Calculated properties

Q: What does optB88-vdW//rev-vdW-DF2 give for bond cleavage in CH$_{3}$OH* yielding CH$_{2}$OH* and H* on the (211) facet of Rh after preadsorption of 1.7 C5H4Et per nm² (in-plane cell area 1.78 nm²) (remark: not checked against measurements)?
A: The energy change of the surface reaction, each species adsorbed on its own is -0.18 eV.

Task: estimate the r2SCAN+rVV10//rev-vdW-DF2 result for CHC* → C2* + H*, Al/Cu-terminated θ-CuAl$_{2}$(101) (remark: not checked against measurements; the surface itself rearranges).
Answer: energy change of the surface reaction, each species adsorbed on its own 0.44 eV

Task: estimate the r2SCAN+rVV10//rev-vdW-DF2 result for COH* dissociation into OH* and C* on Ir(100) (remark: not checked against measurements).
Answer: energy change of the surface reaction, each species adsorbed on its own -0.30 eV

Task: estimate the ωB97M-V//r2SCAN+rVV10 result for the ligand transfer F* + Si(CH3)3(NMe2) → NMe2* + SiF(CH3)3, which hands NMe2 to a top Al atom (originally bonded to 5 F) on α-AlF$_{3}$(01-12) at the pentacoordinated surface site (surface area of 1.92 nm² per cell) (remark: not checked against measurements; the product has a lower form).
Answer: ΔE$_{rxn}$ (separated reactants → separated products) 1.02 eV and desorption energy of the gaseous reaction product 1.67 eV

Task: estimate the r2SCAN+rVV10//rev-vdW-DF2 result for the loss of one H atom from adsorbed Si$_{2}$H$_{6}$ to the Mo(321) surface, leaving SiH$_{3}$SiH$_{2}$* and H*, at a chlorine precoverage of 7.2 atoms per nm² (in-plane cell area 1.11 nm²) (remark: not checked against measurements; the layer rearranges into a higher form than its reference, and a lower one may exist; an adsorbed state may be short-lived; it may split as it lands; an adsorbate has partly split).
Answer: energy change of the surface reaction, each species adsorbed on its own -1.63 eV

Task: estimate the RPBE//r2SCAN+rVV10 result for the etch step *HfF5 + *O + HF(g) + HF(g) → *HfF5-F + *O-H + HF(g) (HF splitting its H-F bond over HfF5 and O, with a second HF as the proton's relay) on a-HfO$_{2}$ with 6.7 F/nm² (at a site where one Hf atom starts bonded to F at 1.89, F at 2.06, F at 2.09, F at 2.15, F at 2.16, O at 1.96 Å, 1.19 nm² cell) (remark: not checked against measurements; an adsorbed atom ends beneath the surface; one patch of a glass that a learned potential made; one site of one small amorphous model; the surface is metastable, as it has a lower form).
Answer: reaction energy from the separated reactants to the separated products, at the best site found -0.21 eV

Task: estimate the r2SCAN+rVV10//rev-vdW-DF2 result for the reaction HfH(NH2)CpCl* → HfHCpCl* + NH2* on Hf/N-terminated HfN(100) (remark: this method puts whole depositions too far uphill).
Answer: energy change of the surface reaction, each species adsorbed on its own 0.71 eV

Q: What does ωB97M-V//r2SCAN+rVV10 give for the reaction O-InEt2* + O3 → O-InEt(OOOEt)* (oxidant's insertion; following O-H* + InEt3 → O-InEt2* + C2H6; the grafted In is bonded to one O and one OH of the surface) on α-cristobalite SiO2(101) with 4.9 single silanols per nm² (1.63 nm² cell) (remark: not checked against measurements)?
A: The ΔE$_{rxn}$ from the separated reactants to the product is -3.37 eV and the energy change from the separated reactants to the product, at the best site located is -3.59 eV.

Q: What does r2SCAN+rVV10//rev-vdW-DF2 give for the reaction CH2C(C)CH* → CH2CC* + CH* on Al-terminated RuAl(100) precovered with 1.9 tmm per nm² (1.07 nm² cell, tmm: trimethylenemethane) (remark: not checked against measurements)?
A: The energy change of the surface reaction, each species adsorbed on its own is 0.16 eV.

Q: What does rev-vdW-DF2 give for the reaction AlH(CH3)2* → Al(CH3)2* + H* on Al/Sc-terminated Al3Sc(111) precovered with 2.5 Me-amd per nm² (2.03 nm² cell, Me-amd: N,N'-dimethylacetamidinate) (remark: this method puts whole depositions too far uphill)?
A: The energy change of the surface reaction, each species adsorbed on its own is -0.26 eV.

Q: What does rev-vdW-DF2 give for the reaction Ni(tmeda)Cl* → Ni(tmeda)* + Cl* on Al-terminated Ni2Al3(10-11) (tmeda: tetramethylethylenediamine) (remark: this method puts whole depositions too far uphill)?
A: The energy change of the surface reaction, each species adsorbed on its own is 0.13 eV.

Q: What does HSE06-D3(BJ)//r2SCAN+rVV10 give for the ligand transfer F* + HBr → Br* + HF, which hands Br to a top Mg atom (originally bonded to 5 F) on MgF2(110) (1.58 nm² cell) (remark: not checked against measurements; the ligand ends on another atom)?
A: The ΔE$_{rxn}$ (separated reactants → separated products) is 0.21 eV.

Q: What does r2SCAN+rVV10//rev-vdW-DF2 give for the surface reaction SiH$_{2}$Cl$_{2}$_ad → SiH$_{2}$Cl_ad + Cl_ad on Si-terminated WSi$_{2}$(112) (tetragonal phase) in the presence of 18.5 coadsorbed W per nm² (in-plane cell area 1.24 nm²) (remark: not checked against measurements; the surface itself rearranges; an adsorbed state may be short-lived; it may split as it lands; the layer is metastable)?
A: The energy change of the surface reaction, each species adsorbed on its own is -1.26 eV.

Task: estimate the r2SCAN+rVV10//rev-vdW-DF2 result for the reaction SiH2F* → SiH2* + F* on Si-terminated ZrSi2(021) (axes c < a < b) (remark: not checked against measurements).
Answer: energy change of the surface reaction, each species adsorbed on its own -0.25 eV

Task: estimate the rev-vdW-DF2 result for the reaction Al(CH3CH(CH2)CH3)2* + CuCl* → Al(CH3CH(CH2)CH3)2Cl* + Cu* on Al/Cu-terminated η2-CuAl(001) (axes b < c < a) (remark: this method puts whole depositions too far uphill).
Answer: energy change of the surface reaction, each species adsorbed on its own 0.01 eV

Task: estimate the r2SCAN on r2SCAN+rVV10 geometries result for the reaction Si-C + HCl → Si-Cl + H-C of one molecule with one Si-C bond in SiCO glass without hydrogen (carbon content 9 at.%, represented by Si$_{42}$C$_{10}$O$_{64}$) (site-averaged over 3 representative bonds) (remark: the same calculation in r2SCAN+rVV10 missed its lab check on reaction energies; the glass is a bond-switching model).
Answer: E(product) − E(empty glass) − E(free molecule) 1.88 eV

Q: What does ωB97M-V//r2SCAN+rVV10 give for the reaction H2O(g) + C2H5* → OH* + C2H6(g) (exchange with a surface group; the molecule's H atom bonds to the surface group's C atom, and the rest of the molecule stays on the surface) at a surface Ga atom on otherwise clean GaN(10-10) (a neighbouring N bears H, 1.32 nm² cell) (remark: not checked against measurements)?
A: The ΔE$_{rxn}$ from the separated reactants to the separated products is -0.68 eV.

Q: What does RPBE//rev-vdW-DF2 give for the splitting of surface-bound SiHI$_{3}$ into surface-bound SiI$_{3}$ and one hydrogen adatom on the molybdenum/silicon-terminated (110) face of tetragonal MoSi$_{2}$ (remark: not checked against measurements)?
A: The energy change of the surface reaction, each species adsorbed on its own is -0.22 eV.

Q: What does optB88-vdW//rev-vdW-DF2 give for Ta(NH$_{2}$)I$_{5}$* → Ta(NH)I$_{5}$* + H* on the N-terminated ε-TaN(10-11) surface (remark: this method puts whole depositions too far uphill; a pose with a barely broken bond is lower)?
A: The energy change of the surface reaction, each species adsorbed on its own is -0.77 eV.

Task: estimate the optB88-vdW//rev-vdW-DF2 result for the reaction CH2CH(CH2)NH2* → CH2CH(CH2)NH* + H* on Al-terminated NiAl(100) (remark: not checked against measurements).
Answer: energy change of the surface reaction, each species adsorbed on its own -0.95 eV

Q: What does rev-vdW-DF2 give for the reaction MoO2Br2* → MoO2Br* + Br* on Si-terminated Mo5Si3(110) (remark: this method puts whole depositions too far uphill)?
A: The energy change of the surface reaction, each species adsorbed on its own is -0.78 eV.

Task: estimate the rev-vdW-DF2 on r2SCAN+rVV10 geometries result for the reaction Ge-O + HBr → Ge-Br + H-O of one molecule with one Ge-O bond in amorphous-phase GeO$_{2}$ (for cleavage of one 1.74 Å bond selected for a low transition-state energy, where the attacked Ge has 4 O neighbors and the departing O has 2 Ge neighbors, with an Ge–O–Ge angle of 131°) (remark: the same calculation in r2SCAN+rVV10 missed its lab check on reaction energies; a learned potential made the glass; the attacked bond doesn't fully break).
Answer: E(product) − E(empty glass) − E(free molecule) -0.31 eV

Q: What does rev-vdW-DF2 give for the reaction Ti(CH3CH(CH3)O)3(CH3C(CH3)O)* → Ti(CH3CH(CH3)O)3* + CH3C(CH3)O* on Si/Ti-terminated C54-TiSi2(131) (axes a < b < c) (remark: this method puts whole depositions too far uphill)?
A: The energy change of the surface reaction, each species adsorbed on its own is -1.17 eV.

Q: What does RPBE//rev-vdW-DF2 give for the reaction CH3OH* → CH3O* + H* on Ru(0001) precovered with 1.3 cod per nm² (1.59 nm² cell, cod: 1,5-cyclooctadiene) (remark: not checked against measurements)?
A: The energy change of the surface reaction, each species adsorbed on its own is -0.39 eV.

Q: What does ωB97M-V//r2SCAN+rVV10 give for the ligand transfer F* + AlH(CH3)2 → H* + AlF(CH3)2, which hands H to a top Al atom (originally bonded to 4 F and 2 O) on amorphous AlOF model (surface area of 1.39 nm² per cell) (remark: not checked against measurements; one site of one small amorphous model; the ligand ends on another atom; the starting site has a lower form)?
A: The ΔE$_{rxn}$ (separated reactants → separated products) is 0.14 eV and the desorption energy of the gaseous reaction product is 1.76 eV.

Q: What does optB88-vdW//rev-vdW-DF2 give for the reaction Si2H6* → 2 SiH3* on Si-terminated CoSi2(111) precovered with 1.3 iPr-amd per nm² (1.49 nm² cell, iPr-amd: N,N'-diisopropylacetamidinate) (remark: not checked against measurements)?
A: The energy change of the surface reaction, each species adsorbed on its own is -0.94 eV.

Task: estimate the r2SCAN+rVV10 result for the reaction ZnEt2 → ZnEt* + Et* (dissociative adsorption) on bare Re(0001) (1.05 nm² cell) (remark: not checked against measurements).
Answer: ΔE$_{rxn}$ from the separated reactants to the product -2.48 eV and energy change from the separated reactants to the product, at the best site located -2.94 eV

Task: estimate the rev-vdW-DF2 result for the reaction Ni(cyclo[C(CHCH3)CHCHCHCH])* → Ni* + cyclo[C(CHCH3)CHCHCHCH]* on Ni/Si-terminated NiSi(010) (axes b < a < c) (remark: this method puts whole depositions too far uphill; a bond is so stretched that an adsorbate may be little more than its pieces).
Answer: energy change of the surface reaction, each species adsorbed on its own -0.34 eV

Q: What does rev-vdW-DF2//r2SCAN+rVV10 give for the reaction N-AlEt2* + NH2 → N-AlEt(CH2CH2)* + NH3 (hydrogen abstraction by a radical; following N-H* + AlEt3 → N-AlEt2* + C2H6; the grafted Al is bonded to one N and one NH2 of the surface) on (10-10) surface of AlN with one NH$_{2}$ group on each outermost aluminum atom and one hydrogen atom on each outermost nitrogen atom (in-plane supercell area of 0.93 nm²) (remark: not checked against measurements)?
A: The ΔE$_{rxn}$ (separated reactants → separated products) is -0.73 eV, the energy of the adsorbed products relative to the separated reactants, prior to desorption is -1.13 eV and the ΔE for desorption of the volatile product is 0.40 eV.

Task: estimate the HSE06-D3(BJ)//r2SCAN+rVV10 result for the etch step (*N)HfF3 + HCl(g) → *NH + HfClF3(g) (HCl breaking the last Hf-N back bond; once the site has reacted with 2 HF; Hf in place of the reacting Si atom; the site also has a dative bond to *NH2) on β-Si3N4(0001) with 6.0 NH2 and 6.0 NH per nm² (1.50 nm² cell) (remark: not checked against measurements).
Answer: ΔE$_{rxn}$ (separated reactants → separated products) 0.77 eV, ΔE$_{rxn}$ (separated reactants → adsorbed products, before desorption) -1.50 eV and desorption energy of the gaseous reaction product 2.27 eV

Task: estimate the RPBE//r2SCAN+rVV10 result for the reaction SiH2CH3* → SiH(CH3)* + H* (decomposition of an adsorbed fragment; the group's H moves to a surface Ge atom that is two bonds from its site, and its Si atom bonds to a surface Ge atom that is two bonds from its site) at the two atoms of one dimer (Ge-SiH2CH3 and Ge-H) on clean Ge(001)-(2×1) apart from the reaction site (A = 2.56 nm² per surface cell) (remark: not checked against measurements).
Answer: reaction energy 0.28 eV and energy of reaction to the product, lowest-energy site found 0.09 eV

Task: estimate the rev-vdW-DF2 on r2SCAN+rVV10 geometries result for the reaction Si-Si + H2S → Si-SH + H-Si of one molecule with one Si-Si bond in hydrogenated amorphous SiC with 42 atomic percent hydrogen (simulated as Si$_{40}$C$_{44}$H$_{60}$) (at a representative 2.31 Å Si–Si bond, attacked Si coordinated by 1 H, 2 C and 1 Si, leaving Si by 2 C and 2 Si at 103°, 113° and 114° to the bond) (remark: the same calculation in r2SCAN+rVV10 missed its lab check on reaction energies; the glass is a bond-switching model).
Answer: E(product) − E(empty glass) − E(free molecule) 1.13 eV